{"compound": "F-terminated wurtzite ZnO(10-10) with 11.9 F/nm²", "system": "ligand transfer F* + BI3 → I* + BFI2, which hands I to a top Zn atom (originally bonded to 4 F and 1 O), 1.34 nm² cell", "method": "HSE06-D3(BJ)//r2SCAN+rVV10", "remark": "not checked against measurements; the surface is metastable, as it has a lower form", "reactant adsorption energy before reaction (negative means binding) [eV]": -1.60, "reaction energy before product desorption, relative to the separated reactants [eV]": -1.63, "reaction energy with the surface in its lowest-energy configuration found, separated reactants to separated products [eV]": -1.77}
{"compound": "bare Mo(110) surface", "system": "C atom (bonded to 3 F, and to Mo of the surface) of intact adsorbed CF3, coverage 0.89 per nm²", "method": "RPBE ΔSCF on r2SCAN+rVV10 geometries", "remark": "not checked against measurements", "E_B(C 1s) + Φ(adsorbate-free surface) − E_B(C 1s of C bonded to 4 H in gas-phase CH4) [eV]": 3.15}
{"compound": "a shorted capacitor of polar (Pca21) Hf0.5Zr0.5O2 (001) on Ti-ended TiN(111) and under Ta(110)", "system": "8 cation planes thick, ordered alloy, rock-salt TiN and bcc Ta strained to fit the film, abrupt single-domain model, polarization counted from cubic fluorite, at the top electrode", "method": "r2SCAN+rVV10", "remark": "this method missed its lab check; includes any change in the interface's bonding", "Φ_n(P away from electrode) − Φ_n(P toward electrode) [eV]": -0.67, "screening length λ_eff [Å]": -0.054}
{"compound": "MoP", "space_group": "P-6m2", "system": "platinum diffusing by the vacancy mechanism, on Mo's site, paired with a vacancy of Mo", "method": "optB86b-vdW on r2SCAN geometries", "remark": "not checked against measurements; a structure wasn't relaxed in its final electronic state", "solute–vacancy binding energy (positive = attractive) [eV]": 0.24}
{"compound": "the aqueous cleavage of the W-O bond of WO2(OH)-OWO2OH (a cluster model of WO3) by HF2⁻", "system": "2 further explicit waters, etchant at 1 mol/L, a path on which the metal first binds the new group", "method": "ωB97M-V/SMD//B3LYP-D4", "remark": "this method missed its lab check; rough, as its top isn't a saddle; the metal has fewer neighbors than in many solids, so may react far more easily than its film; the metal may hold too few waters; ωB97M-V's barriers on metals are below measured ones; forms with a further bridge, which can be much lower, were left out", "largest free energy barrier at 25 °C measured from the reactants or any preceding minimum [kJ/mol]": 38.2, "log10 of the pseudo-first-order Eyring rate constant per bond in s⁻¹ at 25 °C and 1 mol/L etchant": 6.1}
{"compound": "AlN(10-10), with one OH on each top Al and one H on each top N, after replacing 1.1 OH per nm² by Br", "system": "reaction OH(surface) + HBr(g) → Br(surface) + H2O(g), 0.93 nm² cell", "method": "rev-vdW-DF2//r2SCAN+rVV10", "remark": "not checked against measurements; the starting surface has a lower form", "avg. reaction energy, zero to current coverage [eV]": -0.15}
{"compound": "3-atom Mn cluster on the bare MgO(100) surface", "system": "lowest form found, unreacted with the surface", "method": "DFT (PBEsol)", "remark": "the same calculation in r2SCAN+rVV10 missed its lab check", "cluster binding energy per atom vs. separated adatoms on the surface (positive = bound) [eV]": 0.74, "E_(N−1) + E_1 − E_N (adsorbed clusters and isolated adatom) [eV]": 1.43, "average binding energy per atom of the supported cluster, free-atom reference (positive = bound) [eV]": 1.79}
{"compound": "amorphous phase of In-Ga-Zn-O with 2:3:1 cation stoichiometry", "system": "O atom (bonded to 1 In, 1 Ga and 1 Zn; 3.14 Å from the defect) at an O vacancy with one H 2.6 Å away (charge -1; as H on metal; the missing O was bonded to 3 In; the metals nearest to the vacant site are In at 1.5 Å, In at 2.0 Å, In at 2.3 Å, Ga at 3.1 Å and Zn at 3.2 Å)", "method": "r2SCAN meta-GGA", "remark": "such values missed their lab check; a learned potential made the glass; metals trap two of the electrons, and in HSE06 such forms are almost never as stable as charge +1", "¹⁷O C_Q [MHz]": 3.28, "asymmetry parameter of the nuclear quadrupole interaction": 0.33}
{"compound": "Ga on Hf's site near the interface of amorphous HfO2 on amorphous InGa3Zn2O8", "system": "1.9 Å into the amorphous HfO2 from interface 1, at a site bonded to 6 O", "method": "HSE06 hybrid DFT", "remark": "one site in one model; involves a charge at which the stack's own anions bond to each other; not converged with the cell's size; this method missed its lab check; includes rebonding", "offset ΔQ of the potential energy minima in the configuration coordinate diagram, +1/-1 [amu^½ Å]": 19.6}
{"compound": "HfO2 with the monoclinic P21/c structure, C incorporated on 1.56% of anion sites, O-site vacancies (1.56%) providing charge compensation", "system": "stress-free, Hf32CO62 cell", "method": "r2SCAN+rVV10", "remark": "not checked against measurements", "Hill bulk modulus, B_H [GPa]": 209, "polycrystalline shear modulus in the Hill approximation [GPa]": 102}
{"compound": "α-cristobalite SiO2(101) surface with 4.9 single silanol groups per nm²", "system": "band of the rock of CH3 bonded to C (the highest in wavenumber of 5 such; one mode per cell) at the reacting site after the step O-HfCl3* + tBuOH → O-HfCl2(OtBu)* + HCl (earlier: HfCl4 binds at O-H and loses Cl as HCl), 1.6 nm² cell", "method": "DFT (PBEsol)", "remark": "not checked against measurements; the product may have lower forms; rough, from few k-points", "infrared intensity per cell, sum of the two in-plane polarizations [km/mol]": 96}
{"compound": "IrSi(101) slab", "space_group": "Pnma", "system": "MnP-type structure, axes b < a < c, 16.6 Å slab, relaxed in the 1×1 cell, cut between atomic planes 0.98 Å apart, with Si outermost on both sides, for the Ir atom 2.01 Å below the outermost atom", "method": "r2SCAN meta-GGA", "atomic displacement along the outward surface normal from the bulk-truncated position [Å]": -0.01, "in-plane shift Δr_∥ from the bulk lattice site [Å]": 0.01, "q_Bader [e]": -1.39, "shortest Ir-Si interatomic distance [Å]": 2.406}
{"compound": "HfO2 in the polar orthorhombic Pca2₁ phase with Y on 12.5% of the cation sublattice, layered by filling adjacent cation planes ⊥ b in turn, and charge-compensating vacancies on 3.12% of O sites", "system": "stress-free, Hf28Y4O62 cell, uniform polarization reversal with the polar and spacer layers swapping roles", "method": "r2SCAN+rVV10", "remark": "not checked against measurements", "energy barrier for polarization reversal [meV per formula unit]": 60.7, "energy difference between the reversed and initial states at fixed dopant positions [meV per formula unit]": 35.8, "half of the polarisation reversal 2P_s along the c-axis [μC/cm2]": 43.0}
{"compound": "rutile SnO2", "system": "tin-site calcium (Ca_Sn), net spin 3 μB at charge +1 and 2 μB at charge 0", "method": "HSE06 hybrid DFT", "remark": "the spin is unsure; such energies were too low in their lab check", "vertical transition energy for radiative electron capture, initial charge state +1 [eV]": 1.39, "vertical photoionisation energy for hole release from charge state +1 [eV]": 1.47}
{"compound": "reaction SiH3Cl* → SiH3* + Cl* on Si-terminated Mo3Si(110) precovered with 8.9 Cl per nm²", "system": "1.35 nm² cell", "method": "r2SCAN+rVV10//rev-vdW-DF2", "remark": "not checked against measurements; the layer rearranges into a higher form than its reference, and a lower one may exist", "surface reaction energy ΔE, each adsorbate in its own cell [eV]": 1.81}
{"compound": "Ge substituting for Al at the (211) twin boundary in θ-CuAl2", "system": "most stable site, one solute atom per 0.74 nm²", "method": "r2SCAN meta-GGA", "solute-to-nearest-Cu distance for the Ge solute [Å]": 2.46, "solute-to-nearest-Al distance for the Ge solute [Å]": 2.66, "QTAIM charge of the Ge solute [e]": -1.08, "Voronoi volume of the Ge solute [Å3]": 15.4}
{"compound": "4H-SiC", "space_group": "P6_3mc", "system": "carbon-site iron (Fe_C), 4H polytype, quasi-cubic (k) C site, charge +1, 1 unpaired electron, Fe relaxed off the site, like an interstitial beside a vacancy, no free-carrier scattering, 1e20 defects/cm³, averaged over directions", "method": "PBEsol (partly with r2SCAN force constants) + T-matrix and Boltzmann transport", "remark": "the same calculation in r2SCAN missed its lab check on dopants that give free carriers; leaves out scattering by the defect's spin or reorientation; may not be converged in the phonon mesh; from a small supercell, whose images affect the defect strongly", "κ_L (300 K, defect mass perturbation only) [W/m·K]": 229}
{"compound": "a free-standing (001) film of 6 cation layers cut from antipolar orthorhombic (Pbca) Hf0.5Zr0.5O2", "system": "indexed on a 10.0 × 5.2 × 5.1 Å cell, Hf and Zr in alternate planes, bare, doped with 1 Si for Hf per 53 Å² cell, dopants in the outermost cation layer", "method": "PBEsol on r2SCAN+rVV10 geometries", "remark": "the same calculation in r2SCAN+rVV10 missed its lab check", "dopant segregation energy referenced to the film's central layers (negative when segregation is favoured) [eV per Si]": -2.262}
{"compound": "SiO2/4H-SiC(11-20)", "system": "O atom (bonded to 3 Si at 1.76 to 1.86 Å; 3.6 Å from the defect's centre; 3.5 Å into the amorphous SiO2 from the interface) at an O vacancy (charge +2; 2.0 Å into the amorphous SiO2 from the interface) in a stack", "method": "HSE06 ΔSCF", "remark": "atoms' shifts narrowly missed their lab check; one small model of the interface; atoms move off their sites", "XPS binding-energy shift of O 1s from the same atom's defect-free value [eV]": 2.97}
{"compound": "a Ga vacancy near the interface of Al2O3 on In0.5Ga0.5As(110)", "system": "1.0 Å into the In0.5Ga0.5As from interface 1, the upper (110) face of In0.5Ga0.5As against Al2O3, at a site bonded to 3 As + 1 O", "method": "r2SCAN meta-GGA", "remark": "one site in one model; one charge is only metastable; the defect moves or rebonds away from this site; includes a wider rearrangement of the stack; not converged with the cell's size; the same calculation in HSE06 missed its lab check", "(+3/+2) charge transition level above the VBM of In0.5Ga0.5As [eV]": -0.36, "(+3/+1) charge transition level above the VBM of In0.5Ga0.5As [eV]": -0.48, "(+2/+1) charge transition level above the VBM of In0.5Ga0.5As [eV]": -0.59, "(+1/0) charge transition level above the VBM of In0.5Ga0.5As [eV]": 0.33}
{"compound": "Pt at the Σ5 (210)[001] symmetric tilt grain boundary in fcc Cu", "system": "one solute atom per 0.86 nm²", "method": "RPBE", "remark": "the same calculation in r2SCAN missed its lab check", "lowest segregation energy, referenced to a substitutional site in bulk Cu (negative values favour segregation) [eV]": -0.21}
{"compound": "amorphous In-Ga oxide (In:Ga = 3:1)", "system": "In atom (neighbours O at 2.06, 2.16, 2.23 and 2.27 Å; H at 1.87 Å; nearest metal In at 3.13 Å; 1.87 Å from the defect) at an O vacancy with one H 2.3 Å away (charge -1; as H on metal; the missing O was bonded to 3 In; the metals nearest to the vacant site are In at 1.3 Å, In at 2.0 Å, In at 2.5 Å, In at 3.7 Å and In at 3.8 Å)", "method": "r2SCAN ΔSCF", "remark": "not checked against measurements; a learned potential made the glass; the structure isn't a minimum in HSE06; it may ionize in a larger cell; metals trap two of the electrons, and in HSE06 such forms are almost never as stable as charge +1; without the cell's charged background, about 0.2 eV higher per unit of positive charge", "In 3d BE shift vs. mean In BE of the defect-free film [eV]": 0.06}
{"compound": "amorphous phase of In-Ga-Zn-O with 5:1:6 cation stoichiometry", "system": "O atom (bonded to 1 In and 3 Zn; 2.59 Å from the defect) at an O vacancy holding one H (charge -1; as H on metal; the missing O was bonded to 1 In, 1 Ga and 2 Zn; nearest metals Ga at 1.5 Å, Zn at 1.9 Å, In at 2.0 Å, Zn at 2.7 Å and Zn at 2.8 Å)", "method": "LAK on r2SCAN geometries", "remark": "such values missed their lab check; a learned potential made the glass; it may ionize in a larger cell; metals trap two of the electrons, and in HSE06 such forms are almost never as stable as charge +1", "¹⁷O C_Q [MHz]": 3.18}
{"compound": "unsupported 6-cation-layer ZrO2 (-111) slab cleaved from the monoclinic P21/c phase", "system": "bare, doped with 1 Ta for Zr and 1 N for O per 44 Å² cell, dopants in the middle layers", "method": "r2SCAN+rVV10", "remark": "not checked against measurements", "layer-resolved mean bond-vector change on doping, cation layer 1 from either surface, face-averaged [Å]": 0.01, "layer-resolved mean bond-vector change on doping, cation layer 2 from either surface, face-averaged [Å]": 0.03, "layer-resolved mean bond-vector change on doping, cation layer 3 from either surface, face-averaged [Å]": 0.07}